r2SCAN + spin-orbit coupling gives orthorhombic NaRb2Se4V (No. 70) a valence spin splitting of 0.00 meV, a valence spin splitting coefficient α of 0.00 eV Å, a conduction spin splitting of 0.00 meV and a conduction spin splitting coefficient α of 0.00 eV Å. r2SCAN + spin-orbit coupling predicts that tetragonal AgBr2Li (No. 115) has a valence spin splitting of 7 meV, a valence spin splitting coefficient α of 0.16 eV Å and a conduction spin splitting of 0.00 meV. r2SCAN + spin-orbit coupling predicts that triclinic C18H15AlCl3P (No. 2) has a valence spin splitting of 0.00 meV, a valence spin splitting coefficient α of 0.00 eV Å, a conduction spin splitting of 0.00 meV and a conduction spin splitting coefficient α of 0.00 eV Å. r2SCAN + spin-orbit coupling predicts that monoclinic Ba2GeS4 (No. 11) has a valence spin splitting of 0.00 meV, a valence spin splitting coefficient α of 0.00 eV Å, a conduction spin splitting of 0.00 meV and a conduction spin splitting coefficient α of 0.00 eV Å. r2SCAN + spin-orbit coupling gives InGaSb2 (I-42d) a valence spin splitting of 0.00 meV, a valence spin splitting coefficient α of 0.06 eV Å, a conduction spin splitting of 0.00 meV and a conduction spin splitting coefficient α of 0.07 eV Å. r2SCAN + spin-orbit coupling gives CsRb2LaBr6 (P21/c) a valence spin splitting of 0.00 meV, a valence spin splitting coefficient α of 0.00 eV Å, a conduction spin splitting of 0.00 meV and a conduction spin splitting coefficient α of 0.00 eV Å. r2SCAN + spin-orbit coupling predicts that orthorhombic Cl4LiNa2Rb (No. 63) has a valence spin splitting of 0.00 meV, a valence spin splitting coefficient α of 0.00 eV Å, a conduction spin splitting of 0.00 meV and a conduction spin splitting coefficient α of 0.00 eV Å. r2SCAN + spin-orbit coupling gives tetragonal H9Li5Pt2 (No. 140) a valence spin splitting of 0.00 meV, a valence spin splitting coefficient α of 0.00 eV Å, a conduction spin splitting of 0.00 meV and a conduction spin splitting coefficient α of 0.00 eV Å. r2SCAN + spin-orbit coupling predicts that triclinic C15H12N6OPbS2 (No. 2) has a valence spin splitting of 0.00 meV, a valence spin splitting coefficient α of 0.00 eV Å, a conduction spin splitting of 0.00 meV and a conduction spin splitting coefficient α of 0.00 eV Å. r2SCAN + spin-orbit coupling gives BaBi2F12 (P-1) a valence spin splitting of 0.00 meV, a valence spin splitting coefficient α of 0.00 eV Å, a conduction spin splitting of 0.00 meV and a conduction spin splitting coefficient α of 0.00 eV Å. r2SCAN + spin-orbit coupling predicts that tetragonal Cl4Cs2F2Pt (No. 139) has a valence spin splitting of 0.00 meV, a valence spin splitting coefficient α of 0.00 eV Å, a conduction spin splitting of 0.00 meV and a conduction spin splitting coefficient α of 0.00 eV Å. r2SCAN + spin-orbit coupling gives orthorhombic O5TaV (No. 62) a valence spin splitting of 0.00 meV, a valence spin splitting coefficient α of 0.00 eV Å, a conduction spin splitting of 0.00 meV and a conduction spin splitting coefficient α of 0.00 eV Å. r2SCAN + spin-orbit coupling gives tetragonal Cl5HgRb3 (No. 140) a valence spin splitting of 0.00 meV, a valence spin splitting coefficient α of 0.00 eV Å, a conduction spin splitting of 0.00 meV and a conduction spin splitting coefficient α of 0.00 eV Å. r2SCAN + spin-orbit coupling predicts that monoclinic C5H13Cl3N2Zn (No. 4) has a valence spin splitting of 5 meV and a conduction spin splitting of 0.00 meV. r2SCAN + spin-orbit coupling gives C13H14N6O3 (P-1) a valence spin splitting of 0.00 meV, a valence spin splitting coefficient α of 0.00 eV Å, a conduction spin splitting of 0.00 meV and a conduction spin splitting coefficient α of 0.00 eV Å. r2SCAN + spin-orbit coupling gives orthorhombic NaO4PtRh (No. 74) a valence spin splitting of 0.00 meV, a valence spin splitting coefficient α of 0.00 eV Å, a conduction spin splitting of 0.00 meV and a conduction spin splitting coefficient α of 0.00 eV Å. r2SCAN + spin-orbit coupling gives monoclinic H4Na2O6Po (No. 15) a valence spin splitting of 0.00 meV, a valence spin splitting coefficient α of 0.00 eV Å, a conduction spin splitting of 0.00 meV and a conduction spin splitting coefficient α of 0.00 eV Å. r2SCAN + spin-orbit coupling gives alpha-Bi2O3 (P21/c) a valence spin splitting of 0.00 meV, a valence spin splitting coefficient α of 0.00 eV Å, a conduction spin splitting of 0.00 meV and a conduction spin splitting coefficient α of 0.00 eV Å. r2SCAN + spin-orbit coupling predicts that tetragonal Ac2BaO5Zn (No. 140) has a valence spin splitting of 0.00 meV, a valence spin splitting coefficient α of 0.00 eV Å, a conduction spin splitting of 0.00 meV and a conduction spin splitting coefficient α of 0.00 eV Å. r2SCAN + spin-orbit coupling gives AlPaTiO6 (P-31c) a valence spin splitting of 0.00 meV, a valence spin splitting coefficient α of 0.00 eV Å, a conduction spin splitting of 0.00 meV and a conduction spin splitting coefficient α of 0.00 eV Å. r2SCAN + spin-orbit coupling gives monoclinic NaBrO4·H2O (No. 15) a valence spin splitting of 0.00 meV, a valence spin splitting coefficient α of 0.00 eV Å, a conduction spin splitting of 0.00 meV and a conduction spin splitting coefficient α of 0.00 eV Å. r2SCAN + spin-orbit coupling predicts that monoclinic F2Ge2O (No. 12) has a valence spin splitting of 0.00 meV, a valence spin splitting coefficient α of 0.00 eV Å, a conduction spin splitting of 0.00 meV and a conduction spin splitting coefficient α of 0.00 eV Å. r2SCAN + spin-orbit coupling gives orthorhombic AuBaLaTe3 (No. 62) a valence spin splitting of 0.00 meV, a valence spin splitting coefficient α of 0.00 eV Å, a conduction spin splitting of 0.00 meV and a conduction spin splitting coefficient α of 0.00 eV Å. r2SCAN + spin-orbit coupling gives cubic AlHfIrMg (No. 216) a valence spin splitting of 29 meV, a valence spin splitting coefficient α of 0.31 eV Å and a conduction spin splitting of 0.00 meV.